Computed values

PBEsol run on Ca2H3F (#26) finished: alloy formation enthalpy from the Pnma parent compounds CaF2 and CaH2 = 17.39 meV atom⁻¹